r²SCAN on HSE06 geometries run on 4H-SiC (space group P63mc), Ga on Si's site, 4H polytype, charge 0, spin 1/2, on the hexagonal site of Si, about C1 symmetry, nucleus: C with 4 Si at 1.89 to 1.90 Å, 6.05 Å from the atom with the most spin (remark: in a test radical the isotropic part was over 25% off the all-electron value) finished: carbon-13 contact hyperfine coupling = 8.97 MHz, ¹³C anisotropic hyperfine parameter b (A∥ = a + 2b) = 6.13 MHz